When rhombohedral Li8HfO6 [No. 148] (12 GPa) is calculated with DFT-PBE, the computed E_gap is 5.8 eV.

We ran DFT-PBE on monoclinic CdZnW2O8 [No. 3] (+1.6% strain along the [001] axis, no transverse cell relaxation) and found that its electron band mass is 1.74 m_e.

We ran PET-OMAD-S (machine-learned potential) on Ti2MoN3 [I4/mmm] and found that its formation energy from the elements is -1.4 eV/atom.

We ran BLYP on Au2VCS [P-6m2] (remark: without LO-TO splitting) and found that its top zone-centre optical mode is 683 cm^-1.

We ran DFT-PBE on tetragonal HgCdSTe [No. 115] and found that its elastic stiffness coefficient c44 is 16.55 GPa, its Poisson's ratio from the Hill-averaged bulk and shear moduli is 0.355, its vL (polycrystal) is 3.074 km/s, its polycrystalline transverse sound velocity is 1.456 km/s and its Debye temperature (elastic) is 154.8 K.

We ran PET-OMat-S (machine-learned potential) on orthorhombic FePtPdNi [No. 47] and found that its bulk modulus is 141 GPa.

When trigonal Hf2TiNb3N6 [No. 156] is calculated with MACE-MPA-0 (machine-learned potential), the formation energy from the elements is -1.4 eV/atom.

When monoclinic Tl4Ga4SSe7 [No. 6] is calculated with rev-vdW-DF2, the cell length a is 6.853 angstrom, the cell length b is 3.931 angstrom, the unit-cell edge length c is 16.32 angstrom, the mass density is 6.352 g/cm³, the nearest-neighbor distance averaged over all atoms is 2.537 angstrom and the conventional-cell β is 90.08 °.